We ran DFT (PBE) on Lu2FeGe3 (P63/mmc) and found that its net spin moment is 0.24 μ_B/atom.